First-principles data

C3Cl3N3 (C2/c), at 8 GPa
functional: HSE06+D3
maximum first-shell N–neighbour separation r_max: 1.320 Å
volume strain ε_V: -27.36 %

Zr3HfLi2N6 (Cm), at 6 GPa
functional: DFT-HSE06
maximum first-shell N–neighbour separation r_max: 2.356 Å
volume strain ε_V: -4.009 %

NbTaN2 (Cm), at 3 GPa
functional: DFT-r2SCAN
maximum first-shell N–neighbour separation r_max: 2.132 Å
volume strain ε_V: -1.183 %

Sr5N2Se2 (C2/m), at 2 GPa
functional: DFT-HSE06
maximum first-shell N–neighbour separation r_max: 2.763 Å
volume strain ε_V: -3.973 %

C6H11NO5 (P1), at 1 GPa
functional: HSE06+D3
maximum first-shell N–neighbour separation r_max: 1.051 Å
volume strain ε_V: -3.693 %

Al3GaN2As2 (Cm), -1% biaxial strain in the (010) plane
functional: DFT-r2SCAN
maximum first-shell N–neighbour separation r_max: 2.036 Å
strain component in the direction normal to (010): 0.648 %

C2H6N10S2 (P-1), at 3 GPa
functional: r2SCAN+D3(BJ)
maximum first-shell N–neighbour separation r_max: 1.356 Å
volume strain ε_V: -10.22 %

In2B2NAs3 (Amm2), at 3 GPa
functional: DFT-r2SCAN
maximum first-shell N–neighbour separation r_max: 1.491 Å
volume strain ε_V: -5.588 %

C7H9NO2S (P1)
functional: HSE06+D3
maximum first-shell N–neighbour separation r_max: 1.018 Å

Zr4N3 (Cmmm), +1.2% biaxial strain in the (001) plane
functional: DFT-r2SCAN
maximum first-shell N–neighbour separation r_max: 2.320 Å
strain component in the direction normal to (001): -0.801 %